Simulation summary

[PBEsol] Cs2Li3At5 (C2/m), (010) surface, 4.8 Å film: ionisation energy = 5.88 eV
[HISS] Si7C (I-42m), (100)-oriented surface, film thickness 12.9 Å: ionisation energy = 5.12 eV
[HSE06] Mg2SeTe (I-42d), (110)-oriented surface, film thickness 8.8 Å: ionisation energy = 6.47 eV
[HISS] CdZn4S2Te3 (Cm), (010) surface, 4.2 Å film: ionisation energy = 6.50 eV
[PBEsol] CdZn2SeTe2 (I-4m2), (100)-oriented surface, film thickness 8.6 Å: ionisation energy = 5.19 eV
[PBEsol+D3] BaMgSi (Pnma), (010)-oriented surface, film thickness 9.5 Å: ionisation energy = 2.49 eV
[HSE06] germanium oxide (GeO2) (Pnma), (100)-oriented surface, film thickness 9.7 Å: ionisation energy = 8.16 eV
[LDA] Sr2NiO3Cl, (100) surface slab, thickness ≈ 8 Å, Mn substituted for the outermost Ni: ionisation energy = 3.92 eV
[PBEsol+D3(BJ)] Rb2HgO2 (I4/mmm), (110)-oriented surface, film thickness 11.6 Å: ionisation energy = 3.88 eV
[rSCAN] Si3Ge2Sn (Cm), (010) surface, 8.0 Å film, hydrogen-capped: ionisation energy = 4.74 eV
[optB88-vdW] barium hexafluoronickelate(IV) (BaNiF6), (11-20) surface slab, thickness t ≈ 11 Å: ionisation energy = 8.31 eV
[r2SCAN] MgGaNO (Pca21), (100) surface, 8.4 Å film: ionisation energy = 5.16 eV